Crystal, System, Functional, Remark, "Average formation energy per adsorbate with respect to solid Ti, 5.9 adsorbates/nm² [eV]"
Ti adlayer on the Si-terminated C54 TiSi₂(111) surface, supercell area of 1.36 nm², rev-vdW-DF2, "not checked against measurements; the surface itself rearranges; lies above a mixture of thinner and denser layers in rev-vdW-DF2; the program warned about an electronic state; may be far too high, as forms that rebuild the surface were set aside", -0.13